Calculated properties

decomposition step of surface-bound cyclic CCHCH(O)CHCHCH to cyclic CCCH(O)CHCHCH plus adsorbed H on Ru(10-15) | r²SCAN+rVV10//rev-vdW-DF2 (remark: not checked against measurements) | reaction energy (each species adsorbed separately) -0.53 eV